Computed values

Compound & Case & Theory & Remark & Hirshfeld charge of the As atom (in the sixth atomic layer) [e] & Hirshfeld charge of the As atom (in the ninth atomic layer) [e] \\
\hline
clean Si(001)-2×1, strained by −1.5% in its plane & neutral As atom on Si's site, 2.29 nm² cell & r²SCAN+rVV10 & a carrier lies partly on the slab's underside & 0.04 & 0.04 \\